{"compound": "freestanding (001)-oriented ZrO2 thin film 6 cation layers thick, cut from the ferroelectric orthorhombic Pca2_1 phase", "system": "polar axis c, with 2 × (O added as a peroxide) on each face per 27 Å² cell, faces named by its polarization as cut", "method": "r2SCAN+rVV10", "remark": "not checked against measurements", "bulk energy of the parent phase with respect to monoclinic P21/c bulk [meV per cation]": 34.8}